Calculated properties

Q: What does CCSD(T)//PBE0-D3(BJ) give for the gas-phase reaction SeH(OiPr) → SeH(OH) + propene (remark: not checked against measurements)?
A: The ΔrH(298 K) is 70.9 kJ mol⁻¹.